Computed values

formula  space group  functional  volume [Å³/atom]
trigonal Tl6TeS2  #157  r2SCAN+rVV10  30.7
hexagonal Zr4C2BiP  #187  DFT (r2SCAN)  17.3
tetragonal Sr2MnRhO6  #87  r2SCAN+U  11.6
orthorhombic CaRhIr2B2  #65  DFT (r2SCAN)  13.2
tetragonal Y4ScSe5  #87  DFT (r2SCAN)  23.2
Cs7Fe4S8  Cc  r2SCAN+rVV10  31.1
Pb2NiTeO6  Fm-3m  r2SCAN+U  12.7
BaZnBi3  Pmn21  r2SCAN+rVV10  32.2